Computed values

KAs4O6Br (P6/mmm)
functional: HSE06+BSE
binding energy of the lowest direct exciton: 0.723 eV
energy of the lowest bright exciton: 3.788 eV
refractive index at 589 nm with excitons: 2.136

wurtzite BeO (P6₃mc), strained +5.4% in shear between [112̄0] and [0001]
functional: HSE06+BSE
binding energy of the lowest direct exciton: 0.647 eV
energy of the lowest bright exciton: 8.726 eV
refractive index at 589 nm with excitons: 1.793
experimental value: unstrained BeO (hexagonal, P63mc): refractive index = 1.72 (at 589 nm); unstrained BeO (wurtzite, P63mc): exciton binding energy = 175 meV

orthorhombic CsK₂Br₃ (Immm)
functional: HSE06+BSE
binding energy of the lowest direct exciton: 0.859 eV
energy of the lowest bright exciton: 4.583 eV
refractive index at 589 nm with excitons: 1.784

ZrCl4 (I-42m), at 2 GPa
functional: HSE06+BSE
binding energy of the lowest direct exciton: 1.856 eV
energy of the lowest bright exciton: 3.935 eV
refractive index at 589 nm with excitons: 1.962

rhombohedral CaLa₂VO₆ (R3̄)
functional: HSE06+BSE
remark: doubtful
binding energy of the lowest direct exciton: 1.996 eV
energy of the lowest bright exciton: 2.497 eV

orthorhombic GeO₂ (Pna2₁)
functional: HSE06+BSE
binding energy of the lowest direct exciton: 1.039 eV
energy of the lowest bright exciton: 4.883 eV
refractive index at 589 nm with excitons: 1.759
experimental value: GeO2 (amorphous): refractive index = 1.571

AlBN2 (Cm), at 4.5 GPa
functional: HSE06+BSE
binding energy of the lowest direct exciton: 0.396 eV
energy of the lowest bright exciton: 4.452 eV
refractive index at 589 nm with excitons: 2.323

M-YTaO₄, under uniaxial strain of +3% in the [100] direction
functional: HSE06+BSE
binding energy of the lowest direct exciton: 0.825 eV
energy of the lowest bright exciton: 5.481 eV
refractive index at 589 nm with excitons: 2.151

α-PbO2-type MgF₂
functional: G0W0+BSE
binding energy of the lowest direct exciton: 1.697 eV
energy of the lowest bright exciton: 10.46 eV
refractive index at 589 nm with excitons: 1.379
experimental value: MgF2 (P42/mnm): refractive index = 1.39 (at 633 nm)

InAsS4 (I-4), on the lattice of InPS4
functional: HSE06+BSE
binding energy of the lowest direct exciton: 0.614 eV
energy of the lowest bright exciton: 3.133 eV
refractive index at 589 nm with excitons: 2.634

LiNbO3-type MgSiO₃, at 4.5 GPa
functional: HSE06+BSE
binding energy of the lowest direct exciton: 0.585 eV
energy of the lowest bright exciton: 7.315 eV
refractive index at 589 nm with excitons: 1.808
experimental value: MgSiO3 (clinoenstatite, P21/c) at ambient pressure: refractive index = 1.66 (at 589 nm)

monoclinic Ba₂CN₂Br₂ (C2/m), (001) plane strained biaxially by -1.5%, remaining dimensions unchanged
functional: HSE06+BSE
binding energy of the lowest direct exciton: 1.183 eV
energy of the lowest bright exciton: 4.652 eV
refractive index at 589 nm with excitons: 2.008

trigonal ScGaAl₂N₄ (P3m1), under uniaxial strain of -0.5% in the [0001] direction
functional: HSE06+BSE
binding energy of the lowest direct exciton: 0.348 eV
energy of the lowest bright exciton: 3.948 eV
refractive index at 589 nm with excitons: 2.442

double perovskite Ba₂MgWO₆
functional: HSE06+BSE
binding energy of the lowest direct exciton: 0.984 eV
refractive index at 589 nm with excitons: 2.223

orthorhombic AlAsO₄ (Cmcm), lattice fixed to that of AlPO₄
functional: G0W0+BSE
binding energy of the lowest direct exciton: 0.821 eV
energy of the lowest bright exciton: 6.302 eV
refractive index at 589 nm with excitons: 1.738
experimental value: unstrained AlAsO4 (trigonal, P3121): refractive index = 1.596 (at 589.6 nm)

Ca2AlTaO6 (Fm-3m)
functional: HSE06+BSE
binding energy of the lowest direct exciton: 0.666 eV
refractive index at 589 nm with excitons: 2.143

trigonal PbH₂CdO₂Cl₂ (P3m1)
functional: G0W0+BSE
binding energy of the lowest direct exciton: 0.560 eV
energy of the lowest bright exciton: 4.608 eV
refractive index at 589 nm with excitons: 2.027

tetragonal GaPO₄ (I4̄), under uniaxial strain of +0.5% in the [110] direction
functional: HSE06+BSE
binding energy of the lowest direct exciton: 1.409 eV
energy of the lowest bright exciton: 6.128 eV
refractive index at 589 nm with excitons: 1.606
experimental value: unstrained GaPO4 (cristobalite type): refractive index = 1.56 (at 589 nm)

cubic Cs₂SiCl₆ (Fm3̄m)
functional: evGW+BSE
binding energy of the lowest direct exciton: 1.836 eV
energy of the lowest bright exciton: 6.211 eV
refractive index at 589 nm with excitons: 1.624

tetragonal double perovskite Ba₂YTaO₆
functional: HSE06+BSE
binding energy of the lowest direct exciton: 0.627 eV
refractive index at 589 nm with excitons: 2.194

HfSiO4 (I41/amd), +2% biaxial strain in the (110) plane, other dimensions held
functional: HSE06+BSE
binding energy of the lowest direct exciton: 1.018 eV
energy of the lowest bright exciton: 6.347 eV
refractive index at 589 nm with excitons: 2.021

RbSbO2 (C2/c), on the lattice of CsSbO2
functional: HSE06+BSE
binding energy of the lowest direct exciton: 1.022 eV

orthorhombic AlNbO₄ (Pnc2), under uniaxial strain of +1.6% in the [100] direction
functional: HSE06+BSE
binding energy of the lowest direct exciton: 0.876 eV
energy of the lowest bright exciton: 4.074 eV
refractive index at 589 nm with excitons: 2.292

cubic SrCl₂, biaxially strained by +2.4% in the (111) plane
functional: G0W0+BSE
remark: doubtful: the reference from which the result counts may be unsound
binding energy of the lowest direct exciton: 0.754 eV

BeCa3O4 (I-42m)
functional: HSE06+BSE
binding energy of the lowest direct exciton: 0.624 eV
refractive index at 589 nm with excitons: 1.919

K2NaSbO4 (I-4)
functional: HSE06+BSE
binding energy of the lowest direct exciton: 1.658 eV
energy of the lowest bright exciton: 3.428 eV
refractive index at 589 nm with excitons: 1.828

tetragonal BVO₄ (I4̄)
functional: HSE06+BSE
binding energy of the lowest direct exciton: 1.717 eV
energy of the lowest bright exciton: 3.232 eV
refractive index at 589 nm with excitons: 1.985

rutile HfO₂, (001) plane strained biaxially by +2%, remaining dimensions unchanged
functional: HSE06+BSE
binding energy of the lowest direct exciton: 0.430 eV
refractive index at 589 nm with excitons: 2.155
experimental value: unstrained HfO2 (phase not stated): refractive index = 1.95 (infrared)

tetragonal ordered Mg₀.₄Zn₀.₆O (I4̄m2)
functional: HSE06+BSE
binding energy of the lowest direct exciton: 0.465 eV
energy of the lowest bright exciton: 2.661 eV
refractive index at 589 nm with excitons: 2.045

BaBeGeO4 (Cm)
functional: HSE06+BSE
binding energy of the lowest direct exciton: 0.704 eV
refractive index at 589 nm with excitons: 1.838

monoclinic PNO₂F₆ (C2/m)
functional: HSE06+BSE
binding energy of the lowest direct exciton: 3.200 eV
energy of the lowest bright exciton: 3.561 eV

rhombohedral BSiPN₄ (R3), biaxially strained by +1.5% in the (101̄0) plane
functional: HSE06+BSE
binding energy of the lowest direct exciton: 0.800 eV
energy of the lowest bright exciton: 5.131 eV
refractive index at 589 nm with excitons: 2.033